Q: What does DFT (r2SCAN) give for Br3ClPbSr in Pmm2?
A: The mean separation ⟨d⟩ between bromine and its 4 closest neighbors is 3.176 Å.

Q: What does DFT (r2SCAN) give for Na2AgTlBr2Cl4 in P1?
A: The mean separation ⟨d⟩ between bromine and its 4 closest neighbors is 2.871 Å.

Task: estimate the DFT (r2SCAN) result for BiBr2I4Na2Tl in P1.
Answer: mean separation ⟨d⟩ between bromine and its 4 closest neighbors 3.124 Å